DFT results

formula; space group; case; method; remark; total magnetic moment per atom [Bohr magnetons per atom]
Na2MnAlF7; Imma, no. 74; -; r2SCAN; -; 0.00
La2FeAl3; R-3m, no. 166; -; PBE; -; 0.36
HfMn6Sn6; P6/mmm; +1.5% uniaxial strain along [0001]; PBEsol; -; 0.99
rutile MnF2; P42/mnm, no. 136; -; HSE06; -; 0.00
GeVCSn; P-4m2, no. 115; -; LDA; -; 0.18
Cs2CuF6; Fm-3m; -3% uniaxial strain along [111]; vdW-DF-cx; -; 0.00
La4Mn3FeSi4; Pmm2, no. 25; (001) biaxial strain, ε∥ = +3%, ε⊥ = 0; PBEsol; -; 0.43
Mn3Fe3Co2; P-4m2; -; PBEsol; doubtful; 1.80
RhCu2; I4/mmm, no. 139; -; rSCAN; doubtful; 0.22
MgMnTe2; P3m1, no. 156; -; PBE; not the ground state; 1.25
Fe2CoNiB4; Pm, no. 6; -0.5% biaxial strain parallel to (100); PBEsol; -; 0.14
WReS2Se2; P-6m2, no. 187; external pressure of 2 GPa; SCAN; -; 0.10
La2Mn2O3Se2; I4/mmm; spins ferromagnetic; PBEsol; -; 0.90
Ni3Cu4; C2/m, no. 12; +1.5% [010] uniaxial strain, lateral dimensions fixed; PBE; -; 0.05
Ni4TiPbO8; F-43m; -; PBEsol; not the ground state; 0.55
LiMnS2; R-3m; -; PBE; not the ground state; 1.00